Simulation summary

LaYTaNbO8 in C2 was studied in LDA (remark: doubtful: it includes the strain energy of another functional's geometry), where its energy of mixing from La2TaNbO8 and Y2TaNbO8 in the C2 structure equals 13.57 meV/atom.